Task: estimate the r2SCAN result for the neutral N interstitial in intermetallic CaAu10Cu2 (P-1, No. 2) (supercell size: 26 atoms).
Answer: largest host-atom relaxation distance 0.527 Å

Q: What does MACE-MPA-0 (machine-learned potential) give for a neutral Br vacancy in Rb2CdCl2Br2 (I4/mmm) (35-atom cell, from the pure elements)?
A: The E_form is 1.91 eV.

Q: What does r2SCAN give for Co on the Ti site (site 2 of 3) in titanium sulfide (Ti2S3) (R-3, No. 148) (on 1 of 12 sublattice sites) (remark: doubtful)?
A: The M_tot per cell is 1.247 μ_B.

Q: What does r2SCAN give for cobalt aluminum germanide (Co2AlGe2) (P-3m1, No. 164)?
A: The DOS within ~0.4 eV of E_F is 0.406 states/eV per atom.